Computed values

mBEEF predicts that a Zr-for-Ca substitution in CaYS2 (calcium yttrium sulfide) in P63/mmc (1 in 8) (remark: doubtful: the average over energy may be far from the value at the Fermi level itself, and can even change the other way) has a DOS near EF (about ±0.4 eV) of 0.351 states/eV per atom. optB88-vdW gives the neutral Ta vacancy (site 1 of 3) in HfTa5C5 (hafnium tantalum carbide) in C2/m (33-atom cell) a DOS near EF (about ±0.4 eV) of 0.299 states/eV per atom. r²SCAN gives Zr4Ag4Si5Ge3 in I-42m a DOS near EF (about ±0.4 eV) of 0.376 states/eV per atom and an energy of mixing ΔE_mix (reference states: ZrAgGe2 and ZrAgSi2, both in space group P4/nmm) of 11.01 meV atom⁻¹. PBEsol gives intermetallic La2Rh2In3 in C2/m a DOS near EF (about ±0.4 eV) of 0.639 states/eV per atom. r²SCAN gives Co2Hf3Si4 (cobalt hafnium silicide) in C2/m a DOS near EF (about ±0.4 eV) of 0.523 states/eV per atom. r2SCAN+SOC predicts that intermetallic ScAg3Zn2 in P63/mmc has a DOS near EF (about ±0.4 eV) of 0.481 states/eV per atom. HSE06 gives an Au-for-Co substitution (next to 4 Co, 4 Pd and 4 Pt) in intermetallic Co5Pt3Pd2 in P4/mmm (20% Au) a DOS near EF (about ±0.4 eV) of 0.382 states/eV per atom, a DOS spin polarization near EF of -41.82 %, a total magnetic moment per cell of 10.4 Bohr magnetons and a largest local magnetic moment (spin contribution) of 2.464 Bohr magnetons. PBEsol gives WRh2 in P21/m a DOS near EF (about ±0.4 eV) of 0.708 states/eV per atom. PBEsol gives a Ni-for-Ir substitution in intermetallic TiIrPdCu in F-43m (1 in 8) a DOS near EF (about ±0.4 eV) of 0.446 states/eV per atom. r²SCAN gives a neutral Sn-on-Mo antisite in MoSn5 in I4/mcm (24-atom cell) a DOS near EF (about ±0.4 eV) of 0.417 states/eV per atom. PBEsol predicts that a Ti-for-Mo substitution (site 2 of 3) in intermetallic NbVMo6 in P4/mmm (1 in 24) has a DOS near EF (about ±0.4 eV) of 0.592 states/eV per atom. HSE12s gives a neutral Mo vacancy (3-fold site) in TaMoC2 in P-6 (36-atom cell) a DOS near EF (about ±0.4 eV) of 0.229 states/eV per atom. r2SCAN+rVV10 predicts that HfZr3VN5 (hafnium zirconium vanadium nitride) in I4mm (remark: not the ground state) has a DOS near EF (about ±0.4 eV) of 0.325 states/eV per atom, a DOS spin polarization near EF of 21.56 % and a largest local magnetic moment (spin contribution) of 1.982 Bohr magnetons. AM05 predicts that Hf substituting for Sc (next to 3 In, 3 Sb and 2 Sc) in Sc10In3Sb3 in P-62m (1 in 20) has a DOS near EF (about ±0.4 eV) of 0.867 states/eV per atom. HSE06 predicts that intermetallic Mg3GaSn4 in Pmmm (remark: doubtful) has a DOS near EF (about ±0.4 eV) of 0.344 states/eV per atom. optB88-vdW predicts that a Li-for-Pd substitution (next to 2 Cu, 3 In and 7 Pd) in intermetallic Pd4CuIn in C2/m (1 in 24) has a DOS near EF (about ±0.4 eV) of 0.452 states/eV per atom. HSE06 gives InAl5P4Sb2 in P3m1 a DOS near EF (about ±0.4 eV) of 0.056 states/eV per atom. optB88-vdW predicts that a neutral Ti vacancy (site 3 of 3) in ZrTi5C6 in P-3m1 (48-atom cell) (remark: doubtful: the cell's symmetry or starting geometry may have kept it from a lower structure) has a DOS near EF (about ±0.4 eV) of 0.248 states/eV per atom. PBEsol gives Fe substituting for Cu in Nb4Cu3 in Cmmm (1 in 12) a DOS near EF (about ±0.4 eV) of 0.911 states/eV per atom. r²SCAN gives intermetallic PtAg3 in Pm-3m a DOS near EF (about ±0.4 eV) of 0.292 states/eV per atom. GAM gives intermetallic Y3Ir2In4 in P-6 a DOS near EF (about ±0.4 eV) of 0.598 states/eV per atom. r2SCAN+SOC gives neutral antisite Nb on the Se sublattice in Nb4InTe4Se4 in F-43m (52-atom cell) (remark: doubtful: the cells may differ in a second way, such as a distortion that only some of them made, so their differences needn't come from the stated change) a DOS near EF (about ±0.4 eV) of 0.428 states/eV per atom. r²SCAN gives a neutral Ca vacancy (site 1 of 2) in Ca8As5P in I-4 (28-atom cell) a DOS near EF (about ±0.4 eV) of 0.485 states/eV per atom. r²SCAN predicts that a neutral O interstitial in intermetallic Rh3CoAl4 in P4/mmm (32-atom cell) has a DOS near EF (about ±0.4 eV) of 0.228 states/eV per atom, a DOS spin polarization near EF of 16.64 %, a total magnetic moment per cell of 1.887 Bohr magnetons and a largest local magnetic moment (spin contribution) of 0.821 Bohr magnetons.